Within r2SCAN meta-GGA, an O atom (neighbours Zn at 2.07 Å (which has 4 O), In at 2.08 Å (5 O), In at 2.11 Å (6 O), Zn at 2.21 Å (5 O); 2.52 Å from the defect) at interstitial H (charge 0; as H on metal; nearest metals Zn at 1.7 Å, Zn at 1.8 Å, Zn at 2.9 Å, In at 3.1 Å and Zn at 3.2 Å) in non-crystalline In-Zn oxide of metal composition In:Zn = 1:2 (remark: a learned potential made the glass; this form is never the stable one in HSE06) is found to have an isotropic hyperfine interaction constant of the ¹⁷O nucleus of -36.3 MHz, a ¹⁷O hyperfine principal value (smallest in magnitude) of -20.1 MHz, an intermediate-magnitude principal value of the ¹⁷O hyperfine tensor of -20.2 MHz and a principal value of A(¹⁷O) with the largest magnitude of -68.4 MHz.
Be/Ti co-substituted wurtzite AlN with cation-site fractions of 8.33% Be and 8.33% Ti (stress-free, one quasi-random Al40Be4Ti4N48 cell) was studied in r2SCAN+rVV10, where its average Bader charge per Al atom equals 2.50 e, its average Bader charge per Be atom equals 1.73 e, its average Bader charge per Ti atom equals 2.04 e and its average Bader charge per N atom equals -2.40 e.
a neutral O atom interacting with a neutral Kr atom in vacuum (lowest electronic state found, relative to the separate atoms) was studied in scalar-relativistic PBE0 (remark: not checked against measurements), where its interatomic potential at 1 Å equals 42.54 eV, its interatomic potential at 1.1 Å equals 24.42 eV, its interatomic potential at 1.2 Å equals 13.95 eV, its interatomic potential at 1.3 Å equals 7.959 eV, its interatomic potential at 1.4 Å equals 4.590 eV and its interatomic potential at 1.5 Å equals 2.755 eV.
N2H4* + F* → NH2NH* + HF* on Ir(111) (11.6 F/nm² precoverage) (1.03 nm² cell) was studied in optB88-vdW//rev-vdW-DF2 (remark: the same calculation in rev-vdW-DF2 missed its lab check on clean surfaces' barriers; a lower minimum lies just before the saddle), where its activation energy relative to the separately adsorbed reactants equals 0.68 eV.
Within rev-vdW-DF2, the band of the Si-H stretch of SiH bonded to three Si (one mode per cell) at the reacting site after the step SiH2CH3* → SiH* + CH4(g) (at two bonded surface atoms (Si-SiH2CH3 and Si-H)) on H-terminated Si(110) (apart from the reaction site) (1.3 nm² cell) (remark: not checked against measurements; the product may have lower forms) is found to have a surface-normal component of the infrared intensity per cell of 5.3 km/mol.
the [Sn(C2H3O2)(OH)5]²⁻ anion in water (octahedral, singlet, ligand bound by 1 carboxyl O; ligand, in any protonation state: acetate) was studied in ωB97M-V/SMD//B3LYP-D4 with no outer waters, where its Wiberg bond index between Sn and the carboxyl O of the ligand equals 0.34, its min. Sn–O(hydroxo) Wiberg bond order (WBO) equals 0.51 and its max. WBI(Sn–OH) equals 0.55.
Within r2SCAN meta-GGA, a Ga atom (neighbours O at 1.82, 1.84 and 1.96 Å; H at 1.59 Å; nearest metal In at 3.20 Å; 1.59 Å from the defect) at an O vacancy holding two H (charge +2; as one H on metal and a hydroxyl; the missing O was bonded to 2 In and 2 Ga; nearest metals Ga at 1.8 Å, Ga at 2.2 Å, In at 2.4 Å, In at 2.5 Å and Zn at 3.5 Å) in amorphous In-Ga-Zn oxide (In:Ga:Zn = 4:2:3) (remark: not checked against measurements; a learned potential made the glass; without the cell's charged background, about 0.2 eV higher per unit of positive charge; with the core hole its sign may differ) is found to have an initial-state Ga 1s core-level shift (CLS) from the mean Ga binding energy in the defect-free film of 0.75 eV and an initial-state contribution to the Ga 1s binding energy shift, referenced to the same atom with no defect present of 0.61 eV.
Within PBEsol on HSE06 geometries, an O substitutional on N complexed with interstitial H in wurtzite AlN (P6_3mc) (charge +1, spin 1/2, about Cs symmetry, nucleus: N with 4 Al at 1.89 to 1.91 Å and 1 H at 2.08 Å, 2.08 Å from the atom with the most spin, mean of 2 alike) (remark: this charge is never the stable one) is found to have a ¹⁴N isotropic hyperfine coupling constant of 13.2 MHz, a ¹⁴N anisotropic hyperfine constant b (A∥ = a + 2b) of 4.46 MHz, a ¹⁴N nuclear quadrupole coupling constant of 0.44 MHz and a Voronoi atomic spin population ρ of 0.085 electrons.